Q: What does r²SCAN give for a neutral cesium-on-potassium antisite defect (Cs_K) in CsK2Au3Sb2 (R-3m) (periodic cell with 32 atoms)?
A: The mean outward shift of the defect site's first shell of neighbours is 0.061 Å and the largest shift of a host atom is 0.138 Å.